HSE06 ΔSCF on r2SCAN+rVV10 geometries gives a surface Si atom (bonded to 3 Si, and to B of the adsorbate; 0.3 Å below the adsorbate-free surface's top heavy atom) beside reacted BCl3 (split into BCl2 (on Si) and Cl (on Si)) on pristine p(2×2)-reconstructed Si(100) with buckled dimers (surface coverage 0.85 nm⁻²) (remark: its lab check passed, but had no case like this; other products may be lower) a Si 2p3/2 core-electron binding energy (CEBE) from the adsorbate-free substrate's vacuum level on a scale anchored to one measured line of 104.45 eV and a Si 2p3/2 core-level shift with respect to the substrate line of 0.15 eV.
HSE06 ΔSCF on r2SCAN+rVV10 geometries gives a surface Si atom (bonded to 3 O, and to N of the adsorbate; 0.9 Å below the adsorbate-free surface's top heavy atom) beside reacted Zr(NEtMe)4 (split into C9H24N3Zr (on O and Si) and C3H8N (on Si)) on dried amorphous SiO2, with strained, exposed Si and 1.4 free OH per nm² (coverage 0.69 per nm²) (remark: its lab check passed, but had no case like this; one small patch, and a learned potential made the glass; the surface is metastable, as it has a lower form; other products may be lower) a Si 2p3/2 core-electron binding energy (CEBE) from the adsorbate-free substrate's vacuum level on a scale anchored to one measured line of 107.13 eV and a Si 2p3/2 core-level shift with respect to the substrate line of -1.72 eV.